Calculated properties

compound & system & theory & remark & result \\
\hline
interstitial oxygen in a monoclinic HfO$_2$(010) stack between TiN(001) electrodes, enriched by 7.5 O per nm² & in the outermost electrode plane at interface 1, 9.4×10¹³ cm⁻² & LAK & one site in one model; the defect moves or rebonds away from this site; includes a wider rearrangement of the stack; not checked against measurements & formation energy at the electrode's Fermi level (against O2 molecules) -2.25 eV \\
oxygen vacancy in TiN(001)/m-ZrO$_2$(010)/TiN(001) stack with 5.5 extra O atoms per nm² & 7.1 angstrom from the electrode's outer atomic plane at interface no. 2, inside monoclinic ZrO$_2$, bonding partners 4 Zr, 9.2×10¹³ per square centimetre & HSE06 & one site in one model; not checked against measurements & formation energy at the electrode's Fermi level (against O2 molecules) 6.20 eV; scavenging energy to move this site's O into the electrode (negative if favourable) (on an inner site of the electrode's N, which is pushed towards the interface or into it) 5.27 eV; scavenging energy to move this site's O into the electrode (negative if favourable) (in a vacancy of N that the electrode already has) 1.74 eV; energy to move this site's O to the nearer interface (negative if favourable) 4.59 eV \\
oxygen vacancy in an O-rich W(110)/a-Al$_2$O$_3$/W(110) stack (6.2 additional O per nm²) & N = 8.8×10¹³ cm⁻², a-Al$_2$O$_3$ site coordinated to 4 Al, 5.4 Å from the electrode's outermost plane at interface 1 & HSE06 & one site in one model; includes a wider rearrangement of the stack; a lone defect's would differ; not checked against measurements & formation energy at the electrode's Fermi level (against O2 molecules) 4.40 eV; scavenging energy to move this site's O into the electrode (negative if favourable) (between the electrode's inner atoms) 5.16 eV; energy to move this site's O to the nearer interface (negative if favourable) 0.22 eV \\
interstitial O in a stack of orthorhombic Hf0.5Zr0.5O2 between TiN(111) electrodes & 6.7 Å from the electrode's outer plane at interface 1, in the orthorhombic Hf0.5Zr0.5O2, 6.3×10¹³ per cm² & LAK & one site in one model; the defect moves or rebonds away from this site; includes a wider rearrangement of the stack; far spins add noise; only one void was searched; not checked against measurements & formation energy at the electrode's Fermi level (against O2 molecules) -5.40 eV \\
O in place of N in the a-HfO$_2$ stack between TaN(001) electrodes & outermost electrode layer at interface 1, site coordinated by 1 Hf + 5 Ta, 8.0×10¹³ cm⁻² & LAK & one site in one model; not checked against measurements & formation energy at the electrode's Fermi level (against O2 molecules and N2 molecules) -1.05 eV \\
O_i defect in an MIM stack, W(110)/a-HfO$_2$/W(110) & distance to the outermost electrode plane 2.2 Å, interface 2, sheet density 8.8×10¹³ cm⁻² & r2SCAN & one site in one model; includes another atom's leaving its site; includes a wider rearrangement of the stack; not checked against measurements & formation energy at the electrode's Fermi level (against O2 molecules) -4.94 eV \\